Computed values

Q: What does HSE06 give for 15R-SiC?
A: The theoretical widest gap near the Fermi level is 2.878 eV and the theoretical gap between filled and empty levels is 2.878 eV.
In the lab, it shows a band gap of 2.9 eV (15R, 300 K).

Task: estimate the r2SCAN result for a substitutional Bi impurity at the Pb site (next to 4 S and 2 Se) in SnPb3S2Se2 (space group P-1) (1/12 substitution).
Answer: theoretical widest gap near the Fermi level 0.251 eV and theoretical gap between filled and empty levels 0.000 eV

Task: estimate the PBEsol+U result for Cu substituting for Ga in alpha-Ga2O3 (space group R-3c) (1 in 16).
Answer: theoretical widest gap near the Fermi level 1.487 eV and theoretical gap between filled and empty levels 1.281 eV
Experiment gives undoped Ga2O3 (α, corundum, R-3c) a band gap of 5.1 eV.

Q: What does r2SCAN give for Sb substituting for Ti (site 2 of 3) in HfTi3O8 (space group Cm) (1 in 9)?
A: The theoretical widest gap near the Fermi level is 2.935 eV and the theoretical gap between filled and empty levels is 0.000 eV.

Task: estimate the DD-PBE0 result for Cs2TeCl4Br2 (space group I4/mmm).
Answer: theoretical widest gap near the Fermi level 3.965 eV and theoretical gap between filled and empty levels 3.965 eV

Q: What does GW (G0W0@r²SCAN) give for a substitutional Si impurity at the Ge site in Ti2PtNiGe2 (titanium platinum nickel germanide) (space group P-4m2) (1/8 substitution)?
A: The theoretical widest gap near the Fermi level is 0.813 eV and the theoretical gap between filled and empty levels is 0.813 eV.

Q: What does HSE06 give for a neutral Al vacancy (site 2 of 3) in GaAl7As4Sb4 (space group R3) (32-atom cell)?
A: The theoretical widest gap near the Fermi level is 0.595 eV and the theoretical gap between filled and empty levels is 0.000 eV.

Q: What does r²SCAN0 give for a substitutional Pt impurity at the Ni site in NbNi3Se4 (niobium nickel selenide) (space group P-43m) (1/12 substitution)?
A: The theoretical widest gap near the Fermi level is 1.508 eV, the theoretical gap between filled and empty levels is 1.508 eV, the net spin moment of the cell is 12 μB and the largest spin moment on one atom is 1.485 μB.